Computed values

Calculations on Sn3Ag5 in C2/m with r2SCAN meta-GGA yield a theoretical density of 9.020 g/cc, a mean NN distance of 2.910 angstrom, a lattice parameter a of 13.32 angstrom, a unit-cell parameter b of 3.098 angstrom, a cell length c of 9.740 angstrom and a cell angle beta (conventional cell) of 124.9 deg.